DFT results

We ran transition-state theory on r2SCAN+rVV10 on the reaction O-H* + B2H6 → O-B2H5* + H2 on dried amorphous SiO2, with strained, exposed Si and 1.4 free OH per nm² (1.45 nm² cell, gas at 10 Pa) (remark: this method missed its lab check on sticking probabilities; one patch of a glass that a learned potential made; other bonds change too; the slab has a lower form; with estimated vibrations) and found that its log10(net TOF / s⁻¹) at 150 °C, without competing reactions is -7.8, its log10(net TOF / s⁻¹) at 250 °C, without competing reactions is -6.1, its log10(net TOF / s⁻¹) at 350 °C, without competing reactions is -4.9 and its log10(net TOF / s⁻¹) at 450 °C, without competing reactions is -4.0.
When the reaction Mo(cht)(CO)3 → C10H7MoO3* + H* (by C-H scission; Mo(cht)(CO)3 = tricarbonyl(cycloheptatriene)molybdenum) at a full inhibitor layer of trimethoxy(propyl)silane (bound by Si(nPr)(OMe)3 → SiC5H13O2* + CH2O* + ½ H2; 2.0 per nm²), less one molecule per cell, on W (110), bare (supercell area 1.48 nm², p_gas = 10 Pa) is calculated with transition-state theory on optB88-vdW//r2SCAN+rVV10 (remark: not checked against measurements; assumes that the H is carried off; the reference layer relaxed to a lower form; with estimated vibrations), the log10(net TOF / s⁻¹) at 150 °C, without competing reactions is -3.6, the log10(net TOF / s⁻¹) at 250 °C, without competing reactions is -0.4 and the log10(net TOF / s⁻¹) at 350 °C, without competing reactions is 1.8.
When the reaction C5H7O2* + H* → Hacac at a full inhibitor layer of acetylacetone (enol) (bound by Hacac + OH* → C5H7O2* + H2O; 2.0 per nm²) on a-TiO2 with a surface OH coverage of 4.1 per nm² (surface cell area 1.46 nm²) is calculated with transition-state theory on optB88-vdW//r2SCAN+rVV10 (remark: r2SCAN+rVV10 missed its lab check on layers' densities and losses; a higher saddle may lie on the way; one patch of a glass that a learned potential made; the loss may only thin the layer), the log10(net TOF / s⁻¹) at 150 °C, without competing reactions is -1.7, the log10(net TOF / s⁻¹) at 250 °C, without competing reactions is 2.1, the log10(net TOF / s⁻¹) at 350 °C, without competing reactions is 4.7 and the log10(net TOF / s⁻¹) at 450 °C, without competing reactions is 6.6.
When the reaction Ru(EtCp)(NC4H4) → C11H12NRu* + H* (by C-H scission; Ru(EtCp)(NC4H4) = (ethylcyclopentadienyl)(pyrrolyl)ruthenium) at a full inhibitor layer of butanethiol (bound by BuSH → C4H9S* + ½ H2; 5.7 per nm²), less one molecule per cell, on bare Ru(0001) (1.57 nm² cell, gas at 10 Pa) is calculated with transition-state theory on r2SCAN+rVV10 (remark: not checked against measurements; an unconfirmed saddle; assumes that the H is carried off; with estimated vibrations), the log10(net TOF / s⁻¹) at 150 °C, without competing reactions is -6.9, the log10(net TOF / s⁻¹) at 250 °C, without competing reactions is -5.9 and the log10(net TOF / s⁻¹) at 350 °C, without competing reactions is -5.1.
When the reaction Ru(tmm)(CO)3 → Ru(tmm)(CO)2* + CO (Ru(tmm)(CO)3 = tricarbonyl(trimethylenemethane)ruthenium) at a full inhibitor layer of benzotriazole (bound by benzotriazole + NH2* → C6H4N3* + NH3; 3.4 per nm²), less one molecule per cell, on NH2/NH-terminated amorphous Si3N4 (4.3 NH2/nm², 4.3 NH/nm²) (supercell area 1.16 nm², p_gas = 10 Pa) is calculated with transition-state theory on HSE06-D3(BJ)//r2SCAN+rVV10 (remark: not checked against measurements; an unconfirmed saddle; its edge-sharing tetrahedra may be unusually reactive; one patch of a glass that a learned potential made; the slab has a lower form; with estimated vibrations), the log10(net TOF / s⁻¹) at 150 °C, without competing reactions is -15.6, the log10(net TOF / s⁻¹) at 250 °C, without competing reactions is -12.7 and the log10(net TOF / s⁻¹) at 350 °C, without competing reactions is -10.6.
When the reaction Hf(MeCp)2Me(OMe) → Hf(MeCp)2(OMe)* + Me* (Hf(MeCp)2Me(OMe) = methoxo(methyl)bis(methylcyclopentadienyl)hafnium) at a full inhibitor layer of acetic acid (bound by AcOH → C2H3O2* + ½ H2; 6.7 per nm²), less one molecule per cell, on Cu (111), bare (supercell area 1.48 nm², p_gas = 10 Pa) is calculated with transition-state theory on rev-vdW-DF2//r2SCAN+rVV10 (remark: not checked against measurements; a product has no bond to the surface, and might desorb; an unconfirmed saddle; the inhibitors move aside, over an unknown barrier; the product can fall back, so it assumes a further step that takes 1 s; with estimated vibrations), the log10(net TOF / s⁻¹) at 150 °C, without competing reactions is -23.4, the log10(net TOF / s⁻¹) at 250 °C, without competing reactions is -21.9 and the log10(net TOF / s⁻¹) at 350 °C, without competing reactions is -20.8.
When the reaction [C6H17N2Si]* + HfCl4 → Cl* + [C6H17N2Si]HfCl3* at a full inhibitor layer of bis(dimethylamino)dimethylsilane (bound by SiMe2(NMe2)2 → SiC6H17N2* + ½ H2; 2.0 per nm²) on Mo (110), bare (supercell area 1.54 nm², p_gas = 10 Pa) is calculated with transition-state theory on rev-vdW-DF2//r2SCAN+rVV10 (remark: not checked against measurements; an unconfirmed saddle; the product can fall back, so it assumes a further step that takes 1 s; with estimated vibrations), the log10(net TOF / s⁻¹) at 150 °C, without competing reactions is -6.2, the log10(net TOF / s⁻¹) at 250 °C, without competing reactions is -6.4 and the log10(net TOF / s⁻¹) at 350 °C, without competing reactions is -7.5.
We ran transition-state theory on ωB97M-V//r2SCAN+rVV10 on the reaction O-H* + Hf(MeCp)2Me(OMe) → O-Hf(MeCp)2(OMe)* + CH4 (Hf(MeCp)2Me(OMe) = methoxo(methyl)bis(methylcyclopentadienyl)hafnium) on a-HfO2 with a surface OH coverage of 6.7 per nm² (supercell area 1.19 nm², p_gas = 10 Pa) (remark: r2SCAN+rVV10 missed its lab check on sticking probabilities; a lower path may exist; one patch of a glass that a learned potential made; with estimated vibrations) and found that its log10(net TOF / s⁻¹) at 150 °C, without competing reactions is -2.2, its log10(net TOF / s⁻¹) at 250 °C, without competing reactions is -0.2, its log10(net TOF / s⁻¹) at 350 °C, without competing reactions is -0.7 and its log10(net TOF / s⁻¹) at 450 °C, without competing reactions is -1.3.
We ran transition-state theory on rev-vdW-DF2//r2SCAN+rVV10 on the reaction Mo(PhEt)2 → Mo(PhEt)* + PhEt* (Mo(PhEt)2 = bis(ethylbenzene)molybdenum) at a full inhibitor layer of ethanol (bound by EtOH → C2H5O* + ½ H2; 6.7 per nm²) on TiN (100), bare (supercell area 1.78 nm², p_gas = 10 Pa) (remark: not checked against measurements; a structure isn't fully relaxed; a surface atom is drawn up, over an unknown barrier; from a constrained structure, not a true saddle; its electronic state is in doubt; the final products' energy is unknown; with estimated vibrations) and found that its log10(net TOF / s⁻¹) at 150 °C, without competing reactions is -96.7, its log10(net TOF / s⁻¹) at 250 °C, without competing reactions is -78.6 and its log10(net TOF / s⁻¹) at 350 °C, without competing reactions is -66.2.
When the reaction N-H* + Ru(EtCp)(dmpd) → N-Ru(dmpd)* + EtCpH (Ru(EtCp)(dmpd) = (2,4-dimethylpentadienyl)(ethylcyclopentadienyl)ruthenium) on AlN(0001) with 0.75 ML NH2 + 0.25 ML NH3 on the surface Al atoms (supercell area 1.00 nm², p_gas = 10 Pa) is calculated with transition-state theory on rev-vdW-DF2//r2SCAN+rVV10 (remark: this method missed its lab check on sticking probabilities; an upper limit; crowded by its periodic images; the polar slab has an unscreened field; with estimated vibrations), the log10(net TOF / s⁻¹) at 150 °C, without competing reactions is -32.1, the log10(net TOF / s⁻¹) at 250 °C, without competing reactions is -26.2, the log10(net TOF / s⁻¹) at 350 °C, without competing reactions is -22.1 and the log10(net TOF / s⁻¹) at 450 °C, without competing reactions is -19.2.
When the reaction C2H3O2* + H* → AcOH at a full inhibitor layer of acetic acid (bound by AcOH + OH* → C2H3O2* + H2O; 5.4 per nm²) on a-Al2O3 with a surface OH coverage of 7.2 per nm² (surface cell area 1.11 nm²) is calculated with transition-state theory on rev-vdW-DF2//r2SCAN+rVV10 (remark: r2SCAN+rVV10 missed its lab check on layers' densities and losses; an unconfirmed saddle; one patch of a glass that a learned potential made; other bonds change too; the loss may only thin the layer; the slab has a lower form; with estimated vibrations), the log10(net TOF / s⁻¹) at 150 °C, without competing reactions is -6.4, the log10(net TOF / s⁻¹) at 250 °C, without competing reactions is -2.6, the log10(net TOF / s⁻¹) at 350 °C, without competing reactions is 0.0 and the log10(net TOF / s⁻¹) at 450 °C, without competing reactions is 1.9.
When the reaction MoF6 → MoF5* + F* on Co (0001), bare (supercell area 0.84 nm², p_gas = 10 Pa) is calculated with transition-state theory on r2SCAN+rVV10 (remark: this method missed its lab check on sticking probabilities; other bonds change too; the product can fall back, so it assumes a further step that takes 1 s), the log10(net TOF / s⁻¹) at 150 °C, without competing reactions is 4.2, the log10(net TOF / s⁻¹) at 250 °C, without competing reactions is 3.7, the log10(net TOF / s⁻¹) at 350 °C, without competing reactions is 3.0 and the log10(net TOF / s⁻¹) at 450 °C, without competing reactions is 2.4.
We ran transition-state theory on optB88-vdW//r2SCAN+rVV10 on the reaction hexyne → C6H9* + H* (by C-H scission; hexyne = 3-hexyne) on clean C54-TiSi2(001) surface (supercell area 1.57 nm², p_gas = 10 Pa) (remark: r2SCAN+rVV10 missed its lab check on sticking probabilities; assumes that the H is carried off; the adsorbed molecule has a nearly broken bond; the slab has a lower form) and found that its log10(net TOF / s⁻¹) at 150 °C, without competing reactions is 4.4, its log10(net TOF / s⁻¹) at 250 °C, without competing reactions is 4.4, its log10(net TOF / s⁻¹) at 350 °C, without competing reactions is 4.4 and its log10(net TOF / s⁻¹) at 450 °C, without competing reactions is 4.3.
When the reaction O-H* + MoCl5 → O-MoCl4* + HCl (with that O pulled off the surface) on model native oxide of Mo: a-MoO3, 4.1 OH nm⁻² (supercell area 1.46 nm², p_gas = 10 Pa) is calculated with transition-state theory on r2SCAN+rVV10 (remark: this method missed its lab check on sticking probabilities; an upper limit; from a constrained structure, not a true saddle; one patch of a glass that a learned potential made; other bonds change too; with estimated vibrations), the log10(net TOF / s⁻¹) at 150 °C, without competing reactions is 1.9, the log10(net TOF / s⁻¹) at 250 °C, without competing reactions is 1.4, the log10(net TOF / s⁻¹) at 350 °C, without competing reactions is 1.1 and the log10(net TOF / s⁻¹) at 450 °C, without competing reactions is 0.9.
When the reaction EtOH → OEt* + H* (by O-H scission; EtOH = ethanol) on amorphous WO3 with an OH density of 4.1 nm⁻², as a model of native W oxide (supercell area 1.46 nm², p_gas = 10 Pa) is calculated with transition-state theory on optB88-vdW//r2SCAN+rVV10 (remark: r2SCAN+rVV10 missed its lab check on sticking probabilities; one patch of a glass that a learned potential made; the product can fall back, so it assumes a further step that takes 1 s; with estimated vibrations), the log10(net TOF / s⁻¹) at 150 °C, without competing reactions is -4.8, the log10(net TOF / s⁻¹) at 250 °C, without competing reactions is -6.5, the log10(net TOF / s⁻¹) at 350 °C, without competing reactions is -7.6 and the log10(net TOF / s⁻¹) at 450 °C, without competing reactions is -8.4.
We ran transition-state theory on rev-vdW-DF2//r2SCAN+rVV10 on the reaction [C2H3O2]* + Ru(tmm)(CO)3 → [C2H3O2]Ru(tmm)(CO)2* + CO (Ru(tmm)(CO)3 = tricarbonyl(trimethylenemethane)ruthenium) at a full inhibitor layer of acetic acid (bound by AcOH + OH* → C2H3O2* + H2O; 5.6 per nm²), less one molecule per cell, on Cu2O(100) with 5.6×10¹⁴ cm⁻² bridging OH (copper native oxide model) (supercell area 1.43 nm², p_gas = 10 Pa) (remark: not checked against measurements; an unconfirmed saddle; with estimated vibrations) and found that its log10(net TOF / s⁻¹) at 150 °C, without competing reactions is -20.2, its log10(net TOF / s⁻¹) at 250 °C, without competing reactions is -16.6 and its log10(net TOF / s⁻¹) at 350 °C, without competing reactions is -14.1.
We ran transition-state theory on ωB97M-V//r2SCAN+rVV10 on the reaction O-[C4H12NSi]* + Ru(EtCp)2 → O-Ru(EtCp)* + [C4H12NSi]EtCp (Ru(EtCp)2 = bis(ethylcyclopentadienyl)ruthenium) at a full inhibitor layer of bis(dimethylamino)dimethylsilane (bound by SiMe2(NMe2)2 + H* → SiC4H12N* + C2H7N; 3.1 per nm²) on a-Ta2O5 with a surface OH coverage of 4.7 per nm² (supercell area 1.27 nm², p_gas = 10 Pa) (remark: not checked against measurements; from a constrained structure, not a true saddle; one patch of a glass that a learned potential made; the final products' energy is unknown; the slab has a lower form; with estimated vibrations) and found that its log10(net TOF / s⁻¹) at 150 °C, without competing reactions is -65.9, its log10(net TOF / s⁻¹) at 250 °C, without competing reactions is -53.7 and its log10(net TOF / s⁻¹) at 350 °C, without competing reactions is -45.5.